Q: What does HSE06 ΔSCF on r2SCAN+rVV10 geometries give for a surface As atom (bonded to S and 2 Ga; level with the surface's top heavy atom; one of 4 alike) of GaAs(100)-(2×2), ending in As-S pairs (remark: its lab check passed, but had no case like this)?
A: The As 3d5/2 binding energy shift relative to the substrate peak is 0.42 eV.